First-principles data

We ran r²SCAN+rVV10 on scandium- and fluorine-doped tetragonal ZrO2 (space group P42/nmc) with Sc on 6.25% of the cation sites and F on 3.12% of the anion sites (fully relaxed, single Zr30Sc2O62F2 SQS) (remark: not checked against measurements) and found that its mean electronic dielectric constant is 5.00.

When lanthanum- and fluorine-doped tetragonal ZrO2 (space group P42/nmc) with La on 3.12% of the cation sites and F on 1.56% of the anion sites (fully relaxed, single Zr31LaO63F SQS) is calculated with LDA (remark: not checked against measurements), the mean electronic dielectric constant is 5.54.

We ran LDA on In-doped, O-deficient tetragonal HfO2 (P42/nmc) with In on 6.25% of cation sites and compensating vacancies on 1.56% of O sites (fully relaxed, single Hf30In2O63 SQS) (remark: not checked against measurements; the tetragonal cell is distorted, and is tetragonal only on average) and found that its mean electronic dielectric constant is 5.14.

We ran r2SCAN on monoclinic (P21/c) ZrO2 with La on 12.5% of the cation sites and compensating vacancies on 3.12% of the O sites, with the dopants clustered on neighbouring sites (Zr28La4O62 supercell, zero stress) (remark: not checked against measurements; a more distorted form of the stress-free monoclinic phase is lower) and found that its mean electronic dielectric constant is 4.74.

We ran r²SCAN+rVV10 on Y-doped, O-deficient tetragonal ZrO2 (P42/nmc) with Y on 6.25% of cation sites and compensating vacancies on 1.56% of O sites (epitaxially strained to the (001) plane of the polar phase at -2% biaxial strain, in its own lowest-energy orientation, single Zr30Y2O63 SQS) (remark: not checked against measurements) and found that its mean electronic dielectric constant is 5.04.

When Sm-doped polar orthorhombic HfO2 (Pca2₁) with Sm on 18.8% of cation sites and charge-compensating vacancies on 4.69% of O sites (fully relaxed, single Hf26Sm6O61 SQS) is calculated with PBEsol (remark: not checked against measurements; the polar phase is strongly distorted), the mean electronic dielectric constant is 4.98.

When niobium- and nitrogen-doped tetragonal Hf0.5Zr0.5O2 (space group P42/nmc) with Nb on 6.25% of the cation sites and N on 3.12% of the anion sites (fully relaxed, single Hf15Zr15Nb2O62N2 SQS) is calculated with PBEsol (remark: not checked against measurements), the mean electronic dielectric constant is 5.58.

When orthorhombic Pca2_1 ZrO2 with Gd and Ga on 3.12% and 3.12% of the cation sites and compensating V_O on 1.56% of the O sites (fully relaxed, single Zr30GdGaO63 SQS) is calculated with PBEsol (remark: not checked against measurements), the mean electronic dielectric constant is 5.44.

We ran PBEsol on 50% Zr-substituted monoclinic HfO2, P21/c, with dopant layers occupying successive neighbouring cation planes perpendicular to c of the polar phase (Hf16Zr16O64 supercell, zero stress) (remark: not checked against measurements) and found that its mean electronic dielectric constant is 5.13.

When monoclinic (P21/c) Hf0.5Zr0.5O2 with Y on 12.5% and Ti on 6.25% of cation sites and compensating vacancies on 3.12% of O sites (fully relaxed, single Hf13Zr13Y4Ti2O62 SQS) is calculated with r²SCAN+rVV10 (remark: not checked against measurements), the mean electronic dielectric constant is 4.66.

When polar orthorhombic (Pca21) HfO2 with La on 12.5% of the cation sites and W on 6.25% of the cation sites (fully relaxed, single Hf26La4W2O64 SQS) is calculated with PBEsol (remark: not checked against measurements), the mean electronic dielectric constant is 5.24.

We ran PBEsol on monoclinic (P21/c) ZrO2 with La on 3.12% and Gd on 3.12% of cation sites and compensating vacancies on 1.56% of O sites (fully relaxed, single Zr30LaGdO63 SQS) (remark: not checked against measurements) and found that its mean electronic dielectric constant is 5.25.

We ran r2SCAN on Al/Ta co-doped tetragonal Hf0.5Zr0.5O2 (P42/nmc) with 6.25% Al and 6.25% Ta on the cation sites (epitaxially strained to the (001) plane of the polar phase at -2% biaxial strain, in its own lowest-energy orientation, single Hf14Zr14Al2Ta2O64 SQS) (remark: not checked against measurements; the tetragonal cell is distorted, and is tetragonal only on average) and found that its mean electronic dielectric constant is 4.76.

We ran HSE06 on polar orthorhombic (Pca21) HfO2 with Al on 3.12% of the cation sites, Gd on 3.12% of the cation sites and compensating vacancies on 1.56% of the O sites (stress-free, one quasi-random Hf30AlGdO63 cell) (remark: not checked against measurements) and found that its mean electronic dielectric constant is 4.33.

When P42/nmc-phase Hf0.5Zr0.5O2 with 6.25% La and 3.12% Ti cation substitution, compensated by vacancies on 1.56% of the O sites (fully relaxed, single Zr15Hf14La2TiO63 SQS) is calculated with r²SCAN+rVV10 (remark: not checked against measurements; the tetragonal cell is distorted, and is tetragonal only on average), the mean electronic dielectric constant is 4.91.

We ran HSE06 on tetragonal (P42/nmc) Hf0.5Zr0.5O2 with N on 1.56% of the anion sites and F on 1.56% of the anion sites (fully relaxed, single Hf16Zr16O62NF SQS) (remark: not checked against measurements; the tetragonal cell is distorted, and is tetragonal only on average) and found that its mean electronic dielectric constant is 4.53.

When polar orthorhombic (Pca21) Hf0.5Zr0.5O2 with Ge on 6.25% of the cation sites and Ti on 6.25% of the cation sites (stress-free, one quasi-random Hf14Zr14Ge2Ti2O64 cell) is calculated with HSE06 (remark: not checked against measurements; the polar phase is strongly distorted), the mean electronic dielectric constant is 4.53.

We ran PBEsol on monoclinic (P21/c) Hf0.5Zr0.5O2 with La on 6.25% and Ce on 3.12% of cation sites and compensating vacancies on 1.56% of O sites (fully relaxed, single Zr15Hf14La2CeO63 SQS) (remark: not checked against measurements) and found that its mean electronic dielectric constant is 5.22.

We ran LDA on Y-doped, O-deficient tetragonal Hf0.5Zr0.5O2 (P42/nmc) with Y on 6.25% of cation sites and compensating vacancies on 1.56% of O sites (epitaxially strained to the (001) plane of the polar phase at +1% biaxial strain, in its own lowest-energy orientation, single Hf15Zr15Y2O63 SQS) (remark: not checked against measurements; the tetragonal cell is distorted, and is tetragonal only on average) and found that its mean electronic dielectric constant is 5.23.

When Al-Ta co-doped m-HfO2 (P21/c), 3.12 cat% Al and 3.12 cat% Ta (fully relaxed, single Hf30AlTaO64 SQS) is calculated with PBEsol (remark: not checked against measurements), the mean electronic dielectric constant is 4.96.

When Co-doped polar orthorhombic ZrO2 (Pca2₁) with Co on 6.25% of cation sites and charge-compensating vacancies on 3.12% of O sites (fully relaxed, single Zr30Co2O62 SQS) is calculated with r2SCAN (remark: not checked against measurements), the mean electronic dielectric constant is 4.99.

We ran LDA on Sr-doped, O-deficient tetragonal ZrO2 (P42/nmc) with Sr on 6.25% of cation sites and compensating vacancies on 3.12% of O sites (epitaxially strained to the (111) plane of the polar phase at 0% biaxial strain, in its own lowest-energy orientation, single Zr30Sr2O62 SQS) (remark: not checked against measurements) and found that its mean electronic dielectric constant is 5.43.

When Er-doped, O-deficient tetragonal Hf0.5Zr0.5O2 (P42/nmc) with Er on 12.5% of cation sites and compensating vacancies on 3.12% of O sites (fully relaxed, single Hf14Zr14Er4O62 SQS) is calculated with LDA (remark: not checked against measurements), the mean electronic dielectric constant is 5.25.

When Al/Ta co-doped tetragonal HfO2 (P42/nmc) with 12.5% Al and 12.5% Ta on the cation sites (fully relaxed, single Hf24Al4Ta4O64 SQS) is calculated with HSE06 (remark: not checked against measurements; the tetragonal cell is distorted, and is tetragonal only on average), the mean electronic dielectric constant is 4.31.

We ran r2SCAN on tetragonal (P42/nmc) HfO2 with Gd on 6.25% of the cation sites and F on 3.12% of the anion sites (stress-free, one quasi-random Hf30Gd2O62F2 cell) (remark: not checked against measurements; the tetragonal cell is distorted, and is tetragonal only on average) and found that its mean electronic dielectric constant is 4.62.

We ran PBEsol on C-doped monoclinic ZrO2 (P21/c) with 12.5% of cation sites substituted (fully relaxed, single Zr28C4O64 SQS) (remark: not checked against measurements) and found that its mean electronic dielectric constant is 4.87.

We ran HSE06 on Tb-doped polar orthorhombic HfO2 (Pca2₁) with Tb on 12.5% of cation sites and charge-compensating vacancies on 3.12% of O sites (fully relaxed, single Hf28Tb4O62 SQS) (remark: not checked against measurements) and found that its mean electronic dielectric constant is 4.31.

We ran PBEsol on Y-Ta co-doped m-HfO2 (P21/c), 12.5 cat% Y and 12.5 cat% Ta (fully relaxed, single Hf24Y4Ta4O64 SQS) (remark: not checked against measurements) and found that its mean electronic dielectric constant is 5.02.

When Er-doped, O-deficient tetragonal HfO2 (P42/nmc) with Er on 6.25% of cation sites and compensating vacancies on 1.56% of O sites (epitaxially strained to the (001) plane of the polar phase at -2% biaxial strain, in its own lowest-energy orientation, single Hf30Er2O63 SQS) is calculated with LDA (remark: not checked against measurements), the mean electronic dielectric constant is 5.18.

We ran r²SCAN+rVV10 on Hf0.5Zr0.5O2 in the tetragonal P42/nmc phase with 6.25% silicon substitution on the cation sublattice (epitaxially strained to the (111) plane of the polar phase at 0% biaxial strain, in its own lowest-energy orientation, single Hf15Zr15Si2O64 SQS) (remark: not checked against measurements; the tetragonal cell is distorted, and is tetragonal only on average) and found that its mean electronic dielectric constant is 4.78.

We ran r2SCAN on Y-doped, O-deficient tetragonal HfO2 (P42/nmc) with Y on 12.5% of cation sites and compensating vacancies on 3.12% of O sites (epitaxially strained to the (111) plane of the polar phase at +2% biaxial strain, in its own lowest-energy orientation, single Hf28Y4O62 SQS) (remark: not checked against measurements; the tetragonal cell is distorted, and is tetragonal only on average) and found that its mean electronic dielectric constant is 4.58.

When polar orthorhombic (Pca21) HfO2 with Al on 12.5% of the cation sites and compensating vacancies on 3.12% of the O sites, with the dopants clustered on neighbouring sites (stress-free, Hf28Al4O62 cell) is calculated with r²SCAN+rVV10 (remark: not checked against measurements), the mean electronic dielectric constant is 4.51.